## pre-reaction complex of the gas-phase oxidative addition CoH(PF3)3 + SiH2Cl2 → CoH2(SiHCl2)(PF3)3, spin singlet
ωB97M-V//ωB97X-D3(BJ) results
remark: not checked against measurements
relative enthalpy ΔH at 298 K (isolated reactants taken as zero): -59.5 kJ mol⁻¹

## reaction Rh(MeCp)(chd)* → Rh(cyclo[CH2CHCHCHCHCH])(MeCp)* + H* on Rh(111) precovered with 1.3 (MeCp) per nm², 1.57 nm² cell, chd: 1,3-cyclohexadiene
rev-vdW-DF2 results
remark: this method missed its lab check on clean surfaces' barriers
activation energy (Ea) relative to the adsorbed reactant state: 0.64 eV
change in transition-state energy from the clean surface, with both energies relative to the gas: 0.26 eV

## rhombohedral LaAlO3, Al-site Sb (SbAl), charge 0, atom: O with 1 Al at 1.80 Å, 1 Sb at 2.18 Å and 4 La at 2.37 to 3.22 Å, 2.2 Å from the defect
DFT (r2SCAN) results
O Bader charge q (ground state): -1.46 e
Bader charge difference Δq of O (defective minus pristine crystal): 0.09 e

## wurtzite ZnO (P63mc), P on O's site
hybrid DFT (HSE06) results
remark: a further charge may be stable; not checked against measurements
most positive stable charge state: 5 e
minimum stable charge state: -1 e

## the reaction SiHI2* → SiI2* + H* on Si/Ti-terminated C54-TiSi2(131) (axes a < b < c)
harmonic transition-state theory on rev-vdW-DF2 results
remark: this method missed its lab check on barriers; a lower path, on which other bonds change too, may exist
log10 of the rate constant of the forward reaction in s⁻¹ at 200 °C: 1.7
log10 of the rate constant of the forward reaction in s⁻¹ at 300 °C: 3.8
log10 of the rate constant of the forward reaction in s⁻¹ at 400 °C: 5.3
log10(k_rev/s⁻¹) at 300 °C, per site at unit coverages: 8.1

## H_i defect near the interface of nitrided SiO2 on the (11-20) face of 4H-SiC, amorphous SiO2 layer, 4.9 Å away from interface 2, bonded to 1 oxygen when the charge is +1 and to 1 silicon when it is -1
TASK results
remark: one site in one model; a metastable level in HSE06; its depth differs with its charge; the same calculation in HSE06 missed its lab check
0/-1 CTL referenced to the 4H-SiC VBM: 1.38 eV

## (101) surface of α-cristobalite SiO2 with 4.9 Q³ silanols/nm², band of the antisymmetric Si-C stretch of CH3 bonded to Si (mixed with the rock of CH3 bonded to Si; one mode per cell) at the reacting site before the step O-SiMe3* + InMe3 → O-InMe2* + SiMe4 (earlier: SiMe3(NMe2) binds at O-H and loses NMe2 as HNMe2), cell covering 1.6 square nanometres
rev-vdW-DF2 results
average interatomic distance in the bonds that stretch: 1.871 Å

## bare θ-TaN(0001), ending in Ta, O atom (in C2H5O; bonded to C, and to 3 Ta of the surface) of reacted EtOH (split into C2H5O (on Ta) and H (on Ta)), coverage 1.12 per nm²
RPBE ΔSCF on r²SCAN+rVV10 geometries results
remark: not checked against measurements; the surface is metastable, as it has a lower form; other products may be lower
core-level O 1s binding-energy shift (relative to O bonded to H and C in gaseous EtOH, after adding the adsorbate-free surface's work function): -1.25 eV

## amorphous In-Zn-O with In:Zn = 1:2, O atom (bonded to 2 In and 2 Zn at 2.08 to 2.20 Å), pristine, quenched model 6
HSE06 on r²SCAN geometries results
remark: such values missed their lab check; a learned potential made the glass
NQCC C_Q for ¹⁷O: -3.01 MHz

## amorphous In-Ga-O with In:Ga = 1:2, O atom (of a hydroxyl; neighbours Ga at 1.90 Å (which has 4 O), Ga at 2.15 Å (6 O), In at 2.59 Å (5 O); H at 0.986 Å; 0.99 Å from the defect) at interstitial H (charge +1; as a hydroxyl; nearest metals Ga at 2.3 Å, Ga at 2.7 Å, In at 2.7 Å, Ga at 2.8 Å and Ga at 2.9 Å)
LAK ΔSCF on r²SCAN geometries results
remark: a learned potential made the glass; includes a lasting rearrangement of the glass; without the cell's charged background, about 0.2 eV higher per unit of positive charge
EB(O 1s) − ⟨EB(O 1s, defect-free film)⟩: 1.33 eV

## 4H-SiC, pair made of a Si vacancy and Si-site Ti (VSi–TiSi), hk configuration on Si sites, total magnetic moment 2 μ_B for q = -2 and 1 μ_B for q = -3
HISS + one-dimensional multiphonon theory with HSE06 coupling results
remark: from an extrapolated curve; such values missed their lab check badly, and real capture can be far faster
direct nonradiative multiphonon electron capture cross section at T = 300 K, initial charge state -2: 6.5e-20 cm²

## Si0.5Ge0.5(100)-(2×1), with one H on each dimer atom, then modified (added HF: 4.9 per nm²), recoil ejection of GeH2SiF3 from the surface, kick along the outward normal to the group GeH2SiF3 as a whole, which has 1 Ge-Si bond to the surface and whose Ge lies 1.66 Å below the highest atom, 1.22 nm² cell at 0 K, one trajectory after a recoil of 4.507 eV
r²SCAN molecular dynamics results
remark: may be off, as the trajectory didn't conserve energy well
vertical displacement of GeH2SiF3 at 22.3 fs: 0.510 Å
vertical displacement of GeH2SiF3 at 47.8 fs: 1.03 Å
vertical displacement of GeH2SiF3 at 76.3 fs: 1.52 Å
vertical displacement of GeH2SiF3 at 110.8 fs: 2.01 Å
vertical displacement of GeH2SiF3 at 161.8 fs: 2.51 Å
vertical displacement of GeH2SiF3 at 404.8 fs: 3 Å

## a bilayer of ZrSSe (S-Zr-Se from the bottom) on ZrSSe (Se-Zr-S from the bottom) midway between AcB CaB and AcB AbC stacking, sites lettered from the bottom, anions in capitals
r²SCAN+rVV10 results
remark: not checked against measurements
energy relative to AcB CaB stacking: 12.29 meV per unit cell
interlayer distance between facing atomic planes: 3.147 Å

## hydroxylated hexagonal La2O3(0001) surface at a coverage of 10.0 OH nm⁻², surface O atom (bonded to 3 La, and to Zr of the adsorbate; 0.3 Å below the adsorbate-free surface's top heavy atom) beside the adsorbed product of the step O-Zr(NEtMe)3* + H2O → O-Zr(NEtMe)2(OH)* + HNEtMe (earlier: Zr(NEtMe)4 binds at O-H and loses NEtMe as HNEtMe), 0.83 nm⁻² coverage
r²SCAN ΔSCF on r²SCAN+rVV10 geometries results
remark: its lab check passed, but had no case like this; one of several forms of this termination; the surface is metastable, as it has a lower form; the substrate's O line converged slowly; the product may have lower forms
O 1s initial-state shift vs. the substrate line: 0.84 eV

## amorphous In-Ga oxide (In:Ga = 2:1), O atom (bonded to 1 In and 2 Ga; 2.39 Å from the defect) at an O vacancy holding one H (charge -1; as H on metal; the missing O was bonded to 2 In and 2 Ga; nearest metals In at 1.6 Å, In at 2.0 Å, Ga at 2.2 Å, Ga at 3.0 Å and Ga at 3.3 Å)
LAK on r²SCAN geometries results
remark: such values missed their lab check; a learned potential made the glass; it may ionize in a larger cell; metals trap two of the electrons, and in HSE06 such forms are almost never as stable as charge +1; includes a lasting rearrangement of the glass
NQCC C_Q for ¹⁷O: 5.34 MHz

## acetylacetone (enol) adsorbed on hydroxylated MgO(111), with 13.1 bridging OH per nm², coverage 1.09 per nm², reacted: split into C5H7O2 (unbound) and H (on O), 1 O-H bond opened
HSE06-D3//r²SCAN+rVV10 results
remark: not checked against measurements; other products may be lower
reactive adsorption energy relative to the gas-phase molecule (negative = exothermic): -0.85 eV